First-principles data

formula	space group	system	theory	calculated band gap [eV]
monoclinic Cl6 F1 H2 La3	Cm, No. 8	-	r2SCAN+rVV10	4.62
trigonal Nb2 Ta4 W3	P-3m1, No. 164	in the unit cell of Nb2W3Mo4	AM05	0.00
tetragonal In5 Ni1 Ti1	P4/mmm, No. 123	-	DFT (PBEsol)	0.00
rhombohedral Be2 Se3 Te1 Zn2	R3m, No. 160	-	M06-SX	2.05
tetragonal rubidium niobate	P4mm, No. 99	-	DFT (LDA)	1.60
trigonal Al2 Fe3 Si1	P-3m1, No. 164	-	r2SCAN+SOC	0.00
orthorhombic C1 Ge7	Amm2, No. 38	-	HISS	0.00
hexagonal C1 N5 Ti6	P-6m2, No. 187	-	hybrid DFT (HSE06)	0.00